Calculations on the point defect $\mathrm{Mg_{Ga}}$ in ordered Ga$_{0.2}$Al$_{0.8}$P (Imm2) with r²SCAN with HSE06 band edges (remark: further charges may be stable) yield a unpaired electrons (charge 0) of 1 and a unpaired electrons (charge -1) of 0.00.
With r²SCAN with HSE06 band edges, we obtain for the point defect $\mathrm{N_{O}}$ in Li$_5$AlO$_4$ (pentalithium aluminate) (Pbca) (multiplicity 8, Wyckoff letter c, fractional position 0.01, 0.51, 0.75) a unpaired electrons (charge +1) of 2, a unpaired electrons (charge 0) of 1 and a unpaired electrons (charge -1) of 0.00.